Calculated properties

We ran DD-PBE0 on HSE06 geometries on the vanadium interstitial in Ge (at the measured lattice, charge +2, spin 3/2, about Td symmetry, nucleus: Ge with 4 Ge at 2.44 Å, 5.02 Å from the atom with the most spin, mean of 4 alike) and found that its net spin within the atom's Voronoi cell is 0.014 electrons.

When interstitial B in amorphous Ta₅₀C₂₅N₂₅ (seeded in the largest open-volume sites and relaxed, site-averaged) is calculated with RPBE on r2SCAN geometries (remark: not checked against measurements; a learned potential made the glass), the insertion energy relative to bulk B is 0.07 eV.

When Si-H bond oxidation by H₂O₂ together with HF in water, with the Si(OSiH₃)₂(SiH₃)-H cluster representing silicon's native oxide (extra explicit H2O: 3, etchant: 1 M and preassociated, oxidation: multistep) is calculated with ωB97M-V/SMD//B3LYP-D4 (remark: this method missed its lab check), the free energy of the pre-reaction complex with respect to the isolated reactants at 25 °C is 33.9 kJ mol⁻¹, the free energy ΔG of the reaction intermediate referenced to infinitely separated reactants (adduct, 25 °C) is 68.6 kJ mol⁻¹, the free energy of the second transition state (H–O bond forming, Si–H and O–O bonds breaking, hydrogen transfer) with respect to the isolated reactants at 25 °C is 130.0 kJ mol⁻¹ and the Gibbs free energy of the product complex relative to the separated reactants at 25 °C is -434.4 kJ mol⁻¹.

We ran binary-encounter-Bethe (BEB) theory on G0W0 levels//ωB97X-D3(BJ) on gaseous Sn(O)Me2 (name: dimethyloxotin) (remark: not checked against measurements) and found that its total ionisation cross section σ_ion for 70 eV electrons is 12.5 Å², its total ionisation cross section σ_ion for 100 eV electrons is 12.1 Å², its total ionisation cross section σ_ion for 200 eV electrons is 9.45 Å², its total ionisation cross section σ_ion for 500 eV electrons is 5.49 Å² and its total ionisation cross section σ_ion for 1000 eV electrons is 3.31 Å².

When the Ga(As)–S(As) center in gallium arsenide (GaAs) (minimum-energy configuration at every charge state) is calculated with r2SCAN meta-GGA (remark: the spin is unsure), the P_min (q = +1, EF at VBM), lowest principal value of the elastic dipole tensor Pij (P > 0 for expansion) is -1.3 eV, the elastic dipole tensor, middle principal component, q = +1, EF at VBM, positive if the defect expands the lattice is -0.6 eV and the P_max(q = +1, EF = E_VBM), largest eigenvalue of the elastic dipole tensor (positive = expansion) is 4.7 eV.

When the B(C)–V(Si) center in 4H-SiC [P6₃mc] (hexagonal (h) Si site and quasicubic (k) C site, spin moment 1 μB (q = +2) and 0 μB (q = +1), metastable at q = +1) is calculated with DD-r2SCAN + one-dimensional multiphonon theory with HSE06 coupling (remark: it has rearranged away from the named sites; a lower state was found; one charge is never the lowest (negative U); the same atoms are lower as another defect; from an extrapolated curve; other routes probably dominate; such values missed their lab check badly, and real capture can be far faster), the electron-capture cross section of the +2 charge state at 300 K, direct multiphonon process is 3.5e-23 cm².

We ran ωB97M-V with measured sublimation enthalpies and rev-vdW-DF2's formation energy of the solid on the reaction NiCp2(g) + SiH3CH3(g) → NiSi(s) + 5/3 CpH(g) + 2/3 CH2CHCCH(g) + 5/3 H2(g) (remark: this method missed its lab check) and found that its reaction enthalpy at 298 K is 0.31 eV.

We ran HSE06 on r2SCAN geometries on AlP (F-43m) with Cd replacing 3.12% of the Al atoms (7.6×10²⁰ cm⁻³) (neutral dopants arranged periodically, fixed undoped r2SCAN cell, without spin-orbit interaction) (remark: not checked against measurements) and found that its VBM shift upon doping, with host-core alignment is 0.186 eV, its retained spectral weight at the valence band maximum (VBM) is 77 %, its Cd-projected weight of the valence-band edge is 6.0 %, its change in CBM energy due to doping, with the host atom cores as reference is 0.059 eV, its unfolded spectral weight of the conduction band minimum is 98 % and its Cd contribution to the conduction band minimum is 1.5 %.

We ran PBEsol on HSE06 geometries on the Cd(Ga)–Fᵢ center in gallium nitride (GaN) (charge -1, spin 1/2, about C1 symmetry, nucleus: Ga with 4 N at 1.96 to 2.02 Å and 1 F at 1.99 Å, 2.02 Å from the atom with the most spin) (remark: the isotropic part lacks core polarization) and found that its ⁶⁹Ga isotropic hyperfine coupling is -51.1 MHz and its b(⁶⁹Ga) (axial hf term, A∥ = a + 2b) is -1.25 MHz.

When the protolysis reaction Al(CH₃)₂Cl(g) + CH₃C(O)OH(g) → Al(CH₃C(O)O)(CH₃)Cl(g) + CH₄(g) is calculated with PW6B95-D3(BJ)//ωB97X-D3(BJ), the ΔH_rxn at 298 K is -217.3 kJ mol⁻¹.

We ran PBEsol on r2SCAN geometries on interstitial Nb in amorphous TiSi (seeded in the largest open-volume sites and relaxed, site-averaged) (remark: the same calculation in r2SCAN missed its lab check; a learned potential made the glass; single hops understate the barrier to diffusion) and found that its activation energy of the lowest-barrier elementary jump is 1.34 eV and its E_sol at the saddle point of the easiest hop, referenced to bulk Nb is 1.37 eV.

We ran DD-r2SCAN on Cr on Al's site in rhombohedral LaAlO3 [R-3c] (net spin 2 μB at charge +1 and 3 μB at charge 0) and found that its transition level ε(+/0) measured from the VBM is 1.60 eV and its transition level ε(+/0) measured down from the CBM is 4.64 eV.